compound, case, method, remark, result
pristine α-MoO3(010), "ligand transfer O* + SF4 → O-SF3* + F*, which hands F to a top Mo atom (originally bonded to 6 O), periodic surface cell, 1.29 nm² in area", rev-vdW-DF2//r2SCAN+rVV10, not checked against measurements; the slab may be too thin, "E_ads before reaction (negative = bound) -0.23 eV; ΔE_rxn (separated reactants → product) 0.39 eV; product energy relative to the isolated reactants, at the most favourable site found 0.29 eV"
the reaction NH* + O* → OH* + N* on Si-terminated CoSi2(111), -, RPBE//rev-vdW-DF2, -, "ETS − EIS, with the reactants adsorbed separately as the initial state 0.59 eV"
monoclinic P21/c ZrO2 with 6.25% cation-site La doping and 1.56% of O sites vacant for charge compensation, "polar-phase (111) in-plane lattice, ε∥ = +3%, this phase in its lowest-energy epitaxial orientation, single quasirandom Zr30La2O63 supercell", PBEsol, not checked against measurements, short lattice constant of the pseudocubic cell 5.024 Å; length of the middle pseudocubic axis 5.184 Å; longest pseudocubic lattice parameter 5.374 Å
"*HI → *H + *I on Rh(111), I precoverage 6.0 atoms/nm²", slab area 1.01 × 10⁻¹⁴ cm² per cell, optB88-vdW//rev-vdW-DF2, not checked against measurements, ΔE_rxn (species adsorbed separately) -0.89 eV
interstitial O at the Σ3 (111)[1-10] symmetric tilt grain boundary in CsCl-type RuAl, 1.62 solute atoms per nm², LAK + Landauer transport, the same calculation in r2SCAN missed its lab check on pure metals' clean boundaries; may not be converged, ΔγGB (specific resistance change from the clean GB) -0.29 fΩ m²; area-normalized resistance 1.23 fΩ m²; 1 − T̄ (T̄ = mean electron transmission probability) 63.1 %; Landauer G/A 0.5110 ×10¹⁵ S/m²
anatase (titanium dioxide), "titanium-site iron, charge 0, spin 2, about D2d symmetry, nucleus: Ti with 6 O at 1.89 to 2.01 Å, 3.78 Å from the atom with the most spin, mean of 4 alike", DD-PBE0 on HSE06 geometries, "not checked against measurements; the sign means little, as η is near 1", e²qQ/h of ⁴⁷Ti -6.70 MHz
nitrogen substituting for oxygen in amorphous Ga2O3, "O site, pre-defect bonds to Ga of 1.90/1.90/1.98 Å, EF = EC, vs. ½N2 and ½O2", r2SCAN, "a learned potential made the glass; not checked against measurements, and a related check on crystals missed; one site in one model", formation energy in charge state +1 6.69 eV; formation energy in charge state -1 3.11 eV
amorphous In2O3, "In atom (bonded to 5 O; 3.25 Å from the defect) at interstitial H (charge +1; as a hydroxyl; nearest metals In at 2.6 Å, In at 2.6 Å, In at 2.7 Å, In at 3.1 Å and In at 3.3 Å)", r2SCAN, "not checked against measurements; a learned potential made the glass; without the cell's charged background, about 0.2 eV higher per unit of positive charge; with the core hole its sign may differ", initial-state In 1s core-level binding energy shift relative to the In average in the defect-free film 0.26 eV; initial-state In 1s core-level shift (CLS) from the same atom's binding energy in the pristine structure 0.08 eV
4-layer stack of InSe in AbbA BccB AbbA BccB stacking, "site letters run upward, cations lowercase and anions uppercase, external field D/ε0 measured along the upward surface normal, nuclei fixed", LDA, not checked against measurements, calculated electronic band gap with a field of 2 V/nm applied 0.584 eV
reaction Ti(N(CH3)2)2Cl* + AlH3Cl* → TiH(N(CH3)2)2Cl* + AlH2Cl* on Al-terminated Al3Ti(110), -, optB88-vdW//rev-vdW-DF2, this method puts whole depositions too far uphill, ΔE_rxn (species adsorbed separately) -0.39 eV
neutral Fe atom interacting with a neutral Kr atom in vacuum, "lowest electronic state found, relative to the separated-atom limit", scalar-relativistic ωB97M-V, not checked against measurements, two-body interaction energy at 1.2 Å separation 47.98 eV; two-body interaction energy at 1.3 Å separation 31.76 eV; two-body interaction energy at 1.4 Å separation 21.24 eV; two-body interaction energy at 1.5 Å separation 14.33 eV; two-body interaction energy at 1.6 Å separation 9.808 eV; two-body interaction energy at 1.8 Å separation 4.760 eV
the gas-phase reaction WF5Cl → WF4Cl + F, -, PBE0-D3(BJ), -, bond dissociation enthalpy (BDE) at 298 K 442.9 kJ/mol; molar reaction entropy Δ_rS_m at 298 K and 1 bar 156 J/(mol K)
monoclinic zirconia, "chlorine–vacancy complex (Cl_O–V_O), most stable geometry for each charge state", r2SCAN, the supercell may bias an open shell's anisotropy; not checked against measurements, "lowest eigenvalue of the elastic dipole tensor in charge state +2, with the Fermi level at the VBM (positive for lattice expansion) -0.9 eV; middle principal elastic dipole moment at charge +2, Fermi level at VBM (sign convention: positive expands the crystal) 4.6 eV; largest eigenvalue of the defect force-dipole tensor at charge +2, with the Fermi level at the valence band edge (positive when the defect expands the lattice) 14.6 eV"
silicon (Si), "palladium on a lattice site, overall spin moment 0 μB when the defect charge is +2, 1 μB when it is +1", HSE06 + one-dimensional multiphonon theory, "such values missed their lab check badly, and real capture can be far faster", "direct multiphonon hole capture cross-section at 300 K, charge state +1 2.1e-16 cm²; direct multiphonon hole capture cross-section at 150 K, charge state +1 6.9e-17 cm²; direct multiphonon hole capture cross-section at 450 K, charge state +1 3e-16 cm²; hole trapping coefficient at 300 K via direct multiphonon emission, trap charge state +1 prior to capture 3.2e-09 cm³/s; Ea(σp) near 300 K, q = +1 before capture 0.03 eV"
"F-covered Al(100) at a coverage of 0.8 F atoms/nm², starting from the clean surface", "reaction 1/2 F2(g) → F(surface), periodic surface cell, 1.27 nm² in area", rev-vdW-DF2//r2SCAN+rVV10, r2SCAN+rVV10 missed its lab check, mean ΔE_rxn from zero up to this coverage -4.19 eV
the aqueous equilibrium C3H12N2²⁺ ⇌ C3H11N2⁺ + H⁺, "ligand, in any protonation state: 1,3-diaminopropane", PBE0-D3(BJ)/SMD//B3LYP-D4 with no outer waters and a literature proton hydration energy, the same calculation in ωB97M-V/SMD missed its lab check; the method's mean absolute error on like measurements is 3.8 log units, pKa (25 °C) 7.5
SiCl2(OAc) + Cl⁺ + 2e⁻ channel in the electron ionization of gas-phase SiCl3(OAc), -, PBE0-D3(BJ)//ωB97X-D3(BJ), not checked against measurements, 0 K thermochemical threshold energy 17.61 eV
gas-phase dissociative electron attachment e⁻ + Ir(MeCp)(CO)2 → Ir(MeCp)(CO)⁻ + CO, -, PBE0-D3(BJ)//ωB97X-D3(BJ), not checked against measurements, 0 K thermochemical threshold energy 1.57 eV
non-crystalline In–Ga–Zn oxide with [In]:[Ga]:[Zn] = 1:4:1, "Ga atom (with a share of the trapped electrons; neighbours O at 1.87, 1.89 and 2.08 Å; nearest metal Ga at 2.52 Å; 1.71 Å from the defect) at an O vacancy (charge 0; the missing O was bonded to 3 Ga; nearest metals Ga at 1.6 Å, Ga at 1.7 Å, Ga at 2.4 Å, Ga at 2.8 Å and Ga at 3.2 Å)", r2SCAN, such values missed their lab check; a learned potential made the glass, ⁷¹Ga QCC (C_Q) 32.0 MHz; EFG tensor asymmetry 0.72
wurtzite-structure GaN with 33.3% of its cation sites occupied by Y, "(0001) epitaxial film, 0% biaxial strain, alloy modeled by one Ga32Y16N48 SQS", r2SCAN+rVV10, -, mean net Bader charge of Ga 1.61 e; mean net Bader charge of Y 1.98 e; mean net Bader charge of N -1.74 e
the gas-phase dissociative electron attachment e⁻ + InCl3(thf) → InCl3⁻ + THF, thf: tetrahydrofuran, PBE0-D3(BJ)//ωB97X-D3(BJ), not checked against measurements, 0 K thermochemical threshold energy -1.34 eV
pristine tungsten (110) substrate, "surface W atom (bonded to H and 10 W; level with the adsorbate-free surface's top heavy atom) beside intact adsorbed SiMe3(NHSiMe3), surface coverage 0.88 nm⁻²", r2SCAN on r2SCAN+rVV10 geometries, "at best metastable, as a reacted form is lower", "Q_Bader of W (ground state) 0.01 e; Bader charge on core-ionised W, counting the hole's positive charge -0.57 e"
gaseous IrCl2, name: iridium dichloride, ωB97M-V//ωB97X-D3(BJ), -, Ir 5d AO contribution to the ionized MO (vertical ionization) 51 %; Ir 6s AO contribution to the ionized MO (vertical ionization) 42 %; Cl 3p AO contribution to the ionized MO (vertical ionization) 7 %; root-mean-square radius of the orbital emptied on vertical ionisation 1.4 Å
reduced-density amorphous InGaZnO4 (ρ = 5.24 g cm⁻³), O atom (of those within 4 Å) whose 1s level changes most at an O vacancy (charge 0), r2SCAN, such values missed their lab check; a learned potential made the glass; some sites aren't minima in HSE06; some sites include a lasting rearrangement of the glass, "average magnitude of C_Q = e²qQ/h for ¹⁷O over the 5 sites with a bonding environment of 1 In and 2 Ga 4.92 MHz; size of the quadrupole coupling C_Q of ¹⁷O (mean over the 7 sites where it's bonded to 1 In, 1 Ga and 1 Zn) 4.44 MHz"